Relaxed structures from a DFT study of Na on Cd's site at the I2 stacking fault on (0001) in CdSe (P63mc)

They can include metastable forms, forms that only their symmetry keeps from distorting, and reference structures, such as a clean host or a free molecule. Many lattices were held, and may come from another functional. Learned potentials proposed many of the starting structures, and made any amorphous part.

A periodic cell with the fault and a point defect at one site (95 Cd, 1 Na and 96 Se atoms, charge -1), relaxed in r2SCAN:
192
Lattice="13.0401 -7.5287 0 0 15.0574 0 -2.1733 -1.2548 28.355" pbc="T T T"
Cd 6.519 -3.765 0
Cd 10.868 -3.766 -0.001
Cd 0 -0.001 0.004
Cd 4.348 -0.001 -0.001
Cd 8.692 -0.001 0
Cd 2.174 3.765 -0.001
Cd 0 7.527 0
Cd 4.346 7.526 0
Cd 2.174 11.293 -0.001
Se 6.517 -3.764 2.661
Se 10.868 -3.766 2.66
Se -0.002 -0.002 2.665
Se 4.346 -0.002 2.661
Se 8.692 -0.002 2.663
Se 2.172 3.763 2.661
Se 6.519 3.763 2.658
Se 10.863 3.763 2.658
Se 0 7.525 2.661
Se 4.345 7.527 2.663
Se 8.691 7.525 2.658
Se 2.173 11.293 2.66
Cd 10.862 -6.276 3.547
Cd 8.694 -2.514 3.547
Cd 6.518 1.254 3.549
Cd 10.867 1.253 3.546
Cd 4.346 5.016 3.55
Cd 2.171 8.784 3.547
Cd 6.52 8.783 3.545
Cd -0.003 12.543 3.546
Cd 4.345 -2.51 3.553
Cd 2.173 1.254 3.55
Cd 0 5.016 3.552
Cd 8.69 5.016 3.551
Se 10.856 -6.273 6.203
Se 4.345 -2.508 6.21
Se 8.695 -2.519 6.203
Se 2.172 1.253 6.206
Se 6.519 1.254 6.205
Se 10.874 1.255 6.202
Se 0 5.017 6.209
Se 4.346 5.018 6.205
Se 8.69 5.017 6.208
Se 2.166 8.789 6.203
Se 6.524 8.789 6.202
Se -0.005 12.538 6.203
Cd 6.518 -3.762 7.106
Cd 10.869 -3.767 7.106
Cd -0.008 -0.005 7.078
Cd 4.346 0.001 7.109
Cd 8.699 -0.005 7.078
Cd 2.174 3.762 7.109
Cd 6.517 3.762 7.11
Cd 10.861 3.762 7.105
Cd 0.001 7.525 7.106
Cd 4.345 7.535 7.078
Cd 8.688 7.525 7.105
Cd 2.172 11.296 7.105
Se -0.024 -0.013 9.725
Se 8.716 -0.014 9.725
Se 4.346 7.557 9.725
Se 10.879 -3.771 9.761
Se 6.519 -3.75 9.761
Se 4.346 0.017 9.757
Se 2.187 3.757 9.756
Se 6.506 3.758 9.757
Se 10.854 3.757 9.76
Se 0.011 7.521 9.761
Se 8.681 7.522 9.76
Se 2.174 11.308 9.76
Cd 10.861 -6.285 10.64
Cd 8.705 -2.509 10.641
Cd 10.871 1.244 10.641
Cd 2.179 8.795 10.641
Cd 6.512 8.794 10.641
Cd -0.012 12.549 10.64
Cd 4.346 -2.483 10.654
Cd 2.141 1.238 10.657
Cd 6.551 1.238 10.656
Cd 0.022 5.007 10.655
Cd 8.672 5.008 10.654
Cd 4.346 5.057 10.657
Se 10.842 -6.284 13.296
Se 4.347 -2.494 13.31
Se 8.717 -2.526 13.297
Se 2.102 1.214 13.264
Se 6.598 1.213 13.264
Se 10.895 1.245 13.297
Se 0.013 5.013 13.311
Se 8.682 5.013 13.309
Se 4.347 5.111 13.264
Se 2.171 8.814 13.296
Se 6.525 8.814 13.297
Se -0.023 12.533 13.296
Cd 8.696 -5.017 14.184
Cd 10.881 -1.261 14.172
Cd 2.145 -1.237 14.155
Cd 6.548 -1.238 14.155
Cd 0.002 2.477 14.154
Na 4.352 2.514 14.157
Cd 8.696 2.478 14.155
Cd 2.2 6.293 14.155
Cd 6.494 6.293 14.154
Cd 10.852 6.267 14.171
Cd 0.001 10.041 14.184
Cd 4.348 10.056 14.172
Se 8.695 -5.018 16.85
Se 2.186 -1.255 16.835
Se 6.509 -1.255 16.835
Se 10.861 -1.249 16.842
Se 0.005 2.521 16.834
Se 8.691 2.522 16.836
Se 2.167 6.266 16.835
Se 6.529 6.267 16.835
Se 10.876 6.28 16.842
Se 0.001 10.04 16.849
Se 4.348 10.031 16.842
Se 4.35 2.513 16.923
Cd 6.517 -3.756 17.71
Cd 10.875 -3.763 17.71
Cd 0.019 0.011 17.7
Cd 4.347 0.034 17.737
Cd 8.676 0.011 17.7
Cd 2.2 3.749 17.737
Cd 6.497 3.752 17.739
Cd 10.861 3.766 17.71
Cd 0.005 7.523 17.71
Cd 4.348 7.509 17.7
Cd 8.691 7.523 17.71
Cd 2.178 11.301 17.71
Se 6.521 -3.765 20.384
Se 10.866 -3.763 20.385
Se 0.002 0.002 20.379
Se 4.348 -0.015 20.415
Se 8.693 0.001 20.379
Se 2.161 3.773 20.415
Se 6.534 3.772 20.417
Se 10.87 3.766 20.385
Se 0 7.53 20.384
Se 4.348 7.527 20.38
Se 8.696 7.53 20.385
Se 2.174 11.292 20.385
Cd 4.347 2.509 21.241
Cd 8.694 -5.019 21.256
Cd 2.168 -1.258 21.266
Cd 6.528 -1.258 21.266
Cd 10.865 -1.253 21.254
Cd -0.006 2.507 21.266
Cd 8.701 2.507 21.266
Cd 2.174 6.282 21.266
Cd 6.521 6.282 21.266
Cd 10.871 6.276 21.254
Cd 0.001 10.039 21.256
Cd 4.348 10.035 21.254
Se 8.693 -5.02 23.927
Se 2.17 -1.257 23.936
Se 6.523 -1.257 23.937
Se 10.867 -1.256 23.926
Se -0.003 2.506 23.936
Se 4.346 2.509 23.922
Se 8.697 2.506 23.936
Se 2.173 6.277 23.937
Se 6.52 6.277 23.937
Se 10.867 6.273 23.926
Se 0 10.038 23.927
Se 4.347 10.038 23.926
Cd 6.52 -3.767 24.807
Cd 10.865 -3.764 24.805
Cd -0.003 -0.002 24.812
Cd 4.347 0.002 24.801
Cd 8.696 -0.003 24.81
Cd 2.176 3.762 24.801
Cd 6.517 3.762 24.799
Cd 10.868 3.765 24.806
Cd -0.002 7.529 24.807
Cd 4.346 7.531 24.81
Cd 8.696 7.529 24.806
Cd 2.174 11.291 24.805
Se 6.52 -3.767 27.473
Se 10.866 -3.765 27.471
Se -0.001 -0.002 27.477
Se 4.347 -0.002 27.469
Se 8.693 -0.002 27.476
Se 2.173 3.764 27.47
Se 6.519 3.763 27.467
Se 10.867 3.764 27.473
Se -0.001 7.528 27.473
Se 4.346 7.528 27.476
Se 8.695 7.527 27.473
Se 2.174 11.291 27.471
Cd 4.346 2.508 28.351
Cd 8.692 2.51 28.352
Cd 6.521 6.271 28.352

A periodic cell with the fault and a point defect at one site (95 Cd, 1 Na and 96 Se atoms, charge -1), relaxed in r2SCAN:
192
Lattice="13.0401 -7.5287 0 0 15.0574 0 -2.1733 -1.2548 28.355" pbc="T T T"
Cd 6.52 -3.766 0.004
Cd 10.866 -3.765 0
Cd 0.003 0 0.011
Cd 4.345 0 0.009
Cd 8.693 -0.002 0.004
Cd 2.173 3.76 0.009
Cd 6.521 3.763 -0.002
Cd 10.866 3.763 0.004
Cd 0 7.527 0.003
Cd 4.347 7.527 0.004
Cd 8.693 7.526 0.004
Cd 2.174 11.29 0
Se 6.523 -3.767 2.66
Se 10.863 -3.765 2.656
Se 0.005 0.001 2.667
Se 4.342 0.001 2.665
Se 8.696 -0.005 2.66
Se 2.173 3.757 2.665
Se 6.524 3.765 2.653
Se 10.863 3.762 2.661
Se 0.001 7.53 2.66
Se 4.345 7.53 2.66
Se 8.691 7.524 2.661
Se 2.172 11.287 2.656
Cd 10.865 -6.275 3.547
Cd 4.346 -2.514 3.545
Cd 6.522 1.255 3.544
Cd -0.003 5.018 3.544
Cd 4.349 5.018 3.544
Cd 0 12.544 3.547
Cd 8.694 -2.512 3.56
Cd 2.174 1.253 3.591
Cd 10.866 1.253 3.555
Cd 8.692 5.017 3.56
Cd 2.173 8.782 3.56
Cd 6.52 8.781 3.555
Se 10.861 -6.267 6.197
Se 4.344 -2.523 6.194
Se 8.692 -2.51 6.215
Se 2.175 1.254 6.235
Se 6.53 1.264 6.193
Se 10.867 1.254 6.208
Se -0.011 5.021 6.193
Se 4.36 5.022 6.194
Se 8.696 5.019 6.215
Se 2.174 8.78 6.215
Se 6.521 8.782 6.208
Se 0.004 12.537 6.196
Cd 6.515 -3.764 7.101
Cd 10.869 -3.766 7.111
Cd -0.019 -0.013 7.12
Cd 4.37 -0.014 7.109
Cd 8.69 0.004 7.1
Cd 2.174 3.789 7.111
Cd 6.519 3.763 7.112
Cd 10.874 3.765 7.1
Cd -0.001 7.522 7.1
Cd 4.349 7.522 7.1
Cd 8.699 7.532 7.1
Cd 2.174 11.293 7.111
Se 4.438 -0.051 9.718
Se -0.066 -0.038 9.729
Se 2.174 3.869 9.719
Se 6.543 -3.783 9.757
Se 10.878 -3.77 9.767
Se 8.725 -0.007 9.756
Se 10.849 3.749 9.756
Se 6.512 3.759 9.768
Se 8.671 7.521 9.756
Se -0.005 7.559 9.756
Se 4.357 7.559 9.757
Se 2.174 11.305 9.767
Cd 10.871 -6.304 10.612
Cd 4.374 -2.498 10.614
Cd 8.705 -2.515 10.626
Cd 6.526 1.224 10.614
Na 2.197 1.269 10.591
Cd 10.869 1.259 10.646
Cd 0.024 5.038 10.615
Cd 4.325 5.039 10.613
Cd 8.684 5.014 10.627
Cd 2.175 8.796 10.626
Cd 6.525 8.784 10.646
Cd -0.024 12.567 10.613
Se 10.871 -6.26 13.293
Se 4.334 -2.511 13.293
Se 8.684 -2.503 13.296
Se 6.516 1.268 13.293
Se 10.867 1.256 13.311
Se -0.008 5.01 13.293
Se 4.356 5.01 13.293
Se 8.703 5.025 13.297
Se 2.173 8.774 13.296
Se 6.521 8.784 13.311
Se 0.013 12.546 13.293
Se 2.175 1.257 13.363
Cd 8.702 -5.016 14.166
Cd 10.868 -1.262 14.164
Cd 2.173 -1.219 14.189
Cd 6.501 -1.242 14.152
Cd 0.03 2.492 14.188
Cd 4.317 2.494 14.192
Cd 8.686 2.513 14.165
Cd 2.174 6.253 14.152
Cd 6.519 6.266 14.165
Cd 10.886 6.287 14.152
Cd 0.006 10.045 14.165
Cd 4.341 10.044 14.164
Se 8.688 -5.013 16.839
Se 6.513 -1.25 16.831
Se 10.859 -1.252 16.838
Se 8.698 2.516 16.839
Se 2.173 6.268 16.831
Se 6.527 6.276 16.839
Se 10.872 6.278 16.83
Se 0.002 10.032 16.839
Se 4.344 10.033 16.838
Se 2.172 -1.272 16.867
Se -0.016 2.519 16.866
Se 4.361 2.519 16.869
Cd 6.512 -3.758 17.708
Cd 10.855 -3.756 17.727
Cd 0.005 0.004 17.715
Cd 4.34 0.003 17.715
Cd 8.685 0.005 17.708
Cd 2.172 3.759 17.716
Cd 6.531 3.772 17.728
Cd 10.873 3.77 17.708
Cd 0.001 7.521 17.708
Cd 4.346 7.521 17.708
Cd 8.701 7.533 17.708
Cd 2.173 11.281 17.728
Se 6.518 -3.763 20.381
Se 10.861 -3.762 20.396
Se -0.001 0 20.389
Se 4.346 0 20.389
Se 8.691 0.002 20.381
Se 2.172 3.765 20.389
Se 6.524 3.767 20.397
Se 10.868 3.766 20.381
Se -0.001 7.527 20.381
Se 4.346 7.527 20.381
Se 8.695 7.53 20.381
Se 2.173 11.288 20.396
Cd 8.688 -5.019 21.263
Cd 2.172 -1.256 21.261
Cd 6.519 -1.254 21.261
Cd 10.864 -1.25 21.262
Cd -0.002 2.51 21.261
Cd 4.346 2.51 21.261
Cd 8.698 2.51 21.262
Cd 2.173 6.274 21.261
Cd 6.522 6.279 21.262
Cd 10.866 6.274 21.261
Cd -0.004 10.035 21.263
Cd 4.349 10.034 21.262
Se 8.692 -5.021 23.929
Se 2.172 -1.256 23.928
Se 6.52 -1.255 23.928
Se 10.866 -1.255 23.928
Se -0.001 2.509 23.928
Se 4.346 2.509 23.928
Se 8.695 2.508 23.928
Se 2.173 6.274 23.928
Se 6.52 6.275 23.928
Se 10.866 6.273 23.928
Se -0.002 10.037 23.93
Se 4.347 10.037 23.928
Cd 6.519 -3.765 24.809
Cd 10.866 -3.765 24.809
Cd -0.001 -0.001 24.81
Cd 4.345 -0.001 24.809
Cd 8.693 -0.001 24.81
Cd 2.172 3.763 24.809
Cd 6.52 3.764 24.806
Cd 10.866 3.765 24.812
Cd 0 7.527 24.809
Cd 4.346 7.528 24.811
Cd 8.694 7.527 24.812
Cd 2.173 11.292 24.81
Se 6.519 -3.765 27.47
Se 10.868 -3.766 27.471
Se 0 -0.002 27.471
Se 4.346 -0.003 27.472
Se 8.693 -0.001 27.471
Se 2.172 3.763 27.471
Se 6.521 3.763 27.467
Se 10.866 3.765 27.474
Se 0 7.526 27.47
Se 4.347 7.527 27.472
Se 8.695 7.526 27.474
Se 2.174 11.293 27.472

A periodic cell with the fault and a point defect at one site (95 Cd, 1 Na and 96 Se atoms, charge -1), relaxed in r2SCAN:
192
Lattice="13.0401 -7.5287 0 0 15.0574 0 -2.1733 -1.2548 28.355" pbc="T T T"
Cd 10.861 -3.762 0.003
Cd 6.523 3.766 0.004
Cd -0.001 7.531 -0.002
Cd 2.173 11.287 0.003
Cd 6.522 11.29 -0.002
Se 6.523 -3.766 2.664
Se 10.867 -3.764 2.667
Se 0.001 -0.001 2.656
Se 4.347 -0.001 2.657
Se 8.695 -0.002 2.66
Se 2.173 3.763 2.657
Se 6.521 3.764 2.669
Se 10.865 3.763 2.663
Se 0.001 7.53 2.664
Se 4.347 7.529 2.66
Se 8.692 7.526 2.663
Se 2.175 11.291 2.667
Cd 10.868 -6.277 3.54
Cd 4.349 -2.509 3.543
Cd 8.694 -2.509 3.547
Cd 2.174 1.254 3.539
Cd 6.52 1.251 3.541
Cd 10.866 1.254 3.545
Cd 0.003 5.019 3.543
Cd 4.344 5.019 3.541
Cd 2.175 8.781 3.547
Cd 6.52 8.781 3.545
Cd -0.001 12.549 3.539
Cd 8.694 5.018 3.551
Se 10.868 -6.276 6.201
Se 4.35 -2.512 6.205
Se 8.695 -2.507 6.208
Se 2.173 1.253 6.2
Se 6.522 1.25 6.203
Se 10.863 1.253 6.206
Se 0.001 5.021 6.205
Se 4.345 5.021 6.203
Se 8.692 5.017 6.211
Se 2.178 8.781 6.208
Se 6.518 8.779 6.206
Se 0 12.548 6.201
Cd 6.524 -3.769 7.089
Cd 10.868 -3.766 7.09
Cd 0.001 -0.001 7.093
Cd 4.347 0 7.09
Cd 8.693 0 7.105
Cd 2.174 3.762 7.09
Cd 6.514 3.759 7.088
Cd 10.869 3.763 7.092
Cd 0 7.532 7.089
Cd 4.348 7.526 7.105
Cd 8.695 7.529 7.092
Cd 2.173 11.293 7.089
Se 6.534 -3.773 9.745
Se 10.87 -3.767 9.746
Se 0.001 0 9.748
Se 4.346 -0.001 9.745
Se 2.173 3.762 9.746
Se 6.508 3.757 9.745
Se 10.868 3.766 9.748
Se 0 7.544 9.745
Se 8.696 7.528 9.748
Se 2.173 11.296 9.745
Se 8.694 0 9.763
Se 4.347 7.528 9.763
Cd 10.869 -6.275 10.648
Cd 4.358 -2.515 10.618
Cd 8.701 -2.514 10.647
Cd 2.173 1.253 10.647
Cd 6.514 1.251 10.648
Cd 10.867 1.261 10.649
Cd 0.001 5.031 10.618
Cd 4.341 5.015 10.649
Cd 8.684 5.013 10.62
Cd 2.174 8.791 10.647
Cd 6.527 8.779 10.649
Cd 0.001 12.55 10.648
Se 10.88 -6.281 13.293
Se 4.372 -2.522 13.264
Se 8.707 -2.518 13.301
Se 2.163 1.248 13.292
Se 6.508 1.249 13.302
Se 10.869 1.27 13.302
Se 0.002 5.046 13.264
Se 4.336 5.011 13.302
Se 8.673 5.007 13.266
Se 2.173 8.8 13.301
Se 6.535 8.778 13.302
Se 0.001 12.562 13.293
Cd 8.717 -5.032 14.203
Cd 2.204 -1.271 14.194
Cd 6.528 -1.266 14.182
Cd 10.875 -1.244 14.182
Cd 0.001 2.544 14.194
Cd 4.325 2.497 14.203
Cd 8.682 2.511 14.183
Cd 2.168 6.286 14.182
Cd 6.516 6.263 14.183
Cd 10.84 6.258 14.199
Cd 4.361 10.04 14.182
Cd 0.001 10.065 14.203
Se 2.246 -1.294 16.802
Se 6.551 -1.266 16.838
Se 10.865 -1.223 16.838
Se 8.672 2.495 16.839
Se 0.002 2.593 16.802
Se 10.81 6.242 16.808
Se 2.179 6.307 16.838
Se 6.496 6.263 16.839
Se 4.373 10.022 16.838
Se 8.71 -5.027 16.858
Se 4.334 2.503 16.859
Se 0.001 10.057 16.858
Cd 6.537 -3.772 17.718
Cd 10.902 -3.745 17.697
Na 0.016 0.009 17.742
Cd 4.349 -0.038 17.696
Cd 8.696 0.002 17.732
Cd 2.141 3.786 17.696
Cd 6.507 3.757 17.719
Cd 10.836 3.79 17.697
Cd 0.001 7.548 17.718
Cd 4.35 7.53 17.732
Cd 8.7 7.49 17.697
Cd 2.208 11.314 17.698
Se 6.524 -3.766 20.39
Se 10.877 -3.763 20.381
Se 4.343 -0.009 20.38
Se 8.693 0 20.398
Se 2.163 3.766 20.38
Se 6.516 3.763 20.391
Se 10.86 3.773 20.38
Se 0 7.534 20.39
Se 4.346 7.529 20.398
Se 8.697 7.52 20.381
Se 2.179 11.302 20.381
Se -0.001 0 20.5
Cd 8.708 -5.027 21.241
Cd 4.332 2.501 21.24
Cd 0 10.056 21.241
Cd 6.51 -1.252 21.256
Cd 10.869 -1.263 21.255
Cd 2.154 -1.243 21.289
Cd 0 2.488 21.289
Cd 8.7 2.517 21.256
Cd 2.17 6.265 21.256
Cd 6.529 6.277 21.256
Cd 10.885 6.285 21.289
Cd 4.34 10.046 21.255
Se 8.694 -5.021 23.922
Se 6.519 -1.256 23.931
Se 10.865 -1.254 23.93
Se 4.344 2.508 23.921
Se 8.691 2.508 23.931
Se 2.172 6.275 23.931
Se 6.517 6.273 23.931
Se -0.001 10.04 23.922
Se 4.346 10.037 23.93
Se 2.189 -1.265 23.966
Se -0.001 2.528 23.967
Se 10.848 6.263 23.967
Cd 6.522 -3.768 24.796
Cd 10.857 -3.76 24.814
Cd -0.002 -0.001 24.775
Cd 4.353 0.006 24.814
Cd 8.692 -0.001 24.799
Cd 2.181 3.768 24.814
Cd 6.515 3.762 24.797
Cd 10.866 3.754 24.815
Cd -0.002 7.533 24.796
Cd 4.345 7.528 24.799
Cd 8.683 7.534 24.815
Cd 2.172 11.283 24.814
Se 6.518 -3.766 27.469
Se 10.861 -3.763 27.484
Se -0.001 -0.001 27.462
Se 4.349 0.002 27.484
Se 8.693 -0.001 27.471
Se 2.177 3.765 27.484
Se 6.519 3.763 27.47
Se 10.866 3.758 27.485
Se -0.002 7.527 27.469
Se 4.346 7.528 27.471
Se 8.688 7.531 27.485
Se 2.172 11.287 27.484
Cd -2.171 -1.254 28.342
Cd 2.168 -1.254 28.343
Cd 6.522 -1.258 28.349
Cd -0.001 2.504 28.343
Cd 2.172 6.276 28.349
Cd 8.688 2.507 28.352
Cd 6.515 6.27 28.352

A periodic cell with the fault and a point defect at one site (95 Cd, 1 Na and 96 Se atoms, charge -1), relaxed in r2SCAN:
192
Lattice="13.0401 -7.5287 0 0 15.0574 0 -2.1733 -1.2548 28.355" pbc="T T T"
Cd 0.027 0.017 0.012
Cd 4.318 0.018 0.01
Cd 2.172 3.735 0.01
Se 6.519 -3.765 2.666
Se 10.866 -3.764 2.659
Se -0.015 -0.007 2.691
Se 4.357 -0.007 2.69
Se 8.693 0 2.666
Se 2.171 3.779 2.691
Se 6.517 3.764 2.658
Se 10.863 3.764 2.666
Se -0.002 7.531 2.666
Se 4.344 7.531 2.666
Se 8.69 7.528 2.666
Se 2.171 11.295 2.658
Cd 10.86 -6.271 3.544
Cd 4.345 -2.514 3.544
Cd 8.694 -2.511 3.535
Cd 2.171 1.255 3.517
Cd 6.522 1.258 3.544
Cd 10.865 1.255 3.536
Cd -0.007 5.022 3.545
Cd 4.349 5.022 3.544
Cd 8.688 5.018 3.534
Cd 2.171 8.788 3.534
Cd 6.518 8.784 3.536
Cd -0.002 12.542 3.544
Se 10.861 -6.273 6.215
Se 4.344 -2.514 6.215
Se 8.69 -2.511 6.206
Se 2.171 1.254 6.199
Se 6.52 1.256 6.215
Se 10.864 1.254 6.208
Se -0.006 5.02 6.216
Se 4.347 5.019 6.215
Se 8.691 5.018 6.206
Se 2.17 8.782 6.206
Se 6.518 8.782 6.208
Se -0.002 12.543 6.215
Cd 6.519 -3.766 7.087
Cd 10.862 -3.764 7.09
Cd 0 0.001 7.079
Cd 4.341 0.001 7.08
Cd 8.692 -0.002 7.085
Cd 2.171 3.76 7.08
Cd 6.52 3.765 7.09
Cd 10.863 3.763 7.087
Cd -0.003 7.529 7.087
Cd 4.344 7.529 7.085
Cd 8.69 7.526 7.087
Cd 2.171 11.289 7.09
Se 0 -0.001 9.748
Se 4.346 -0.001 9.749
Se 2.173 3.763 9.749
Se 6.52 -3.765 9.754
Se 10.866 -3.766 9.756
Se 8.694 -0.002 9.751
Se 6.521 3.764 9.756
Se 10.866 3.763 9.753
Se 0 7.527 9.754
Se 4.346 7.529 9.751
Se 8.693 7.527 9.753
Se 2.173 11.292 9.755
Cd 10.868 -6.277 10.631
Cd 4.346 -2.509 10.632
Cd 8.693 -2.511 10.632
Cd 2.173 1.253 10.629
Cd 6.519 1.252 10.629
Cd 10.866 1.254 10.631
Cd 0.001 5.017 10.633
Cd 4.345 5.018 10.629
Cd 8.694 5.018 10.636
Cd 2.173 8.782 10.632
Cd 6.52 8.782 10.631
Cd -0.001 12.549 10.631
Se 10.869 -6.276 13.292
Se 4.346 -2.509 13.293
Se 8.696 -2.51 13.292
Se 2.174 1.253 13.289
Se 6.522 1.252 13.29
Se 10.867 1.254 13.291
Se 0.002 5.015 13.294
Se 4.347 5.019 13.29
Se 8.697 5.019 13.296
Se 2.176 8.783 13.292
Se 6.521 8.78 13.291
Se 0.001 12.548 13.291
Cd 8.695 -5.021 14.174
Cd 2.173 -1.254 14.184
Cd 6.522 -1.258 14.179
Cd 10.87 -1.256 14.178
Cd 0.002 2.505 14.185
Cd 4.349 2.508 14.173
Cd 8.693 2.508 14.179
Cd 2.174 6.273 14.179
Cd 6.521 6.271 14.179
Cd 10.871 6.274 14.185
Cd 0.001 10.037 14.174
Cd 4.35 10.038 14.178
Se 8.692 -5.02 16.829
Se 2.17 -1.253 16.839
Se 6.524 -1.258 16.834
Se 10.87 -1.253 16.834
Se 0.002 2.503 16.84
Se 4.352 2.51 16.828
Se 8.692 2.508 16.835
Se 2.174 6.276 16.834
Se 6.519 6.27 16.835
Se 10.873 6.276 16.84
Se 0.001 10.035 16.829
Se 4.352 10.037 16.834
Cd 6.523 -3.766 17.735
Cd 10.866 -3.765 17.721
Cd 4.35 0.001 17.72
Cd 8.695 -0.001 17.73
Cd 2.178 3.764 17.721
Cd 6.521 3.762 17.735
Cd 10.868 3.762 17.723
Cd 0.002 7.529 17.735
Cd 4.348 7.528 17.73
Cd 8.694 7.528 17.722
Cd 2.175 11.29 17.721
Cd 0.001 -0.001 17.768
Se 6.522 -3.764 20.39
Se 10.857 -3.761 20.37
Se 0.003 0 20.412
Se 4.359 0.01 20.37
Se 8.696 0.001 20.383
Se 2.189 3.769 20.37
Se 6.523 3.765 20.39
Se 10.872 3.755 20.373
Se 0.002 7.53 20.39
Se 4.35 7.529 20.384
Se 8.689 7.537 20.373
Se 2.173 11.281 20.37
Cd 8.698 -5.02 21.289
Cd 2.2 -1.267 21.288
Cd 6.519 -1.251 21.274
Cd 10.868 -1.26 21.274
Cd 0.003 2.534 21.286
Cd 4.347 2.509 21.289
Cd 8.701 2.511 21.275
Cd 2.177 6.27 21.274
Cd 6.527 6.278 21.275
Cd 10.848 6.263 21.297
Cd 0.002 10.042 21.289
Cd 4.343 10.04 21.274
Se 8.707 -5.026 23.946
Se 2.264 -1.305 23.895
Se 6.553 -1.264 23.931
Se 10.863 -1.222 23.931
Se 4.335 2.504 23.946
Se 8.673 2.494 23.932
Se 0.001 2.614 23.894
Se 10.799 6.236 23.904
Se 2.181 6.308 23.931
Se 6.496 6.265 23.932
Se 4.372 10.019 23.931
Se 0.001 10.055 23.947
Cd 6.534 -3.771 24.806
Cd 10.893 -3.741 24.792
Na 0.023 0.014 24.774
Cd 4.355 -0.032 24.791
Cd 8.695 0.004 24.825
Cd 2.148 3.789 24.791
Cd 6.509 3.758 24.807
Cd 10.839 3.785 24.791
Cd 0.001 7.545 24.806
Cd 4.351 7.53 24.824
Cd 8.696 7.496 24.793
Cd 2.206 11.306 24.794
Se 6.523 -3.765 27.478
Se 10.874 -3.762 27.473
Se -0.001 0.002 27.546
Se 4.342 -0.007 27.472
Se 8.692 0.001 27.49
Se 2.163 3.767 27.472
Se 6.515 3.763 27.478
Se 10.861 3.773 27.473
Se -0.001 7.534 27.478
Se 4.346 7.53 27.49
Se 8.697 7.521 27.474
Se 2.177 11.302 27.474
Cd 4.341 -5.011 28.347
Cd 8.705 -5.026 28.335
Cd 6.51 -1.253 28.347
Cd 4.332 2.503 28.334
Cd 8.697 2.518 28.346
Cd -2.171 6.267 28.347
Cd 2.169 6.267 28.347
Cd 6.528 6.276 28.347
Cd -0.002 10.055 28.334
